1. tetragonal copper gold oxide CuAu2O4 [I4_1/a], (211) surface: r2SCAN+U+rVV10 surface energy 1.47 J/m2
2. orthorhombic Zr2AlGe2Sb [Cmcm]: DFT (r2SCAN) volume 19.8 Å³/atom